First-principles data

Ba1 K1 Rb1 Si1 Te4 (space group #23) was studied in r2SCAN+rVV10, where its net spin moment equals 0.0 Bohr magnetons per atom.

As1 La3 Se3 (space group #161) was studied in r2SCAN+rVV10, where its net spin moment equals 0.0 Bohr magnetons per atom.

Within HSEsol, Ag4 Al4 Sn1 Te16 Zn7 (space group #81) is found to have a net spin moment of 0.0 Bohr magnetons per atom.

Within r2SCAN, Al3 Au2 Ge1 (space group #224) is found to have a net spin moment of 0.0 Bohr magnetons per atom.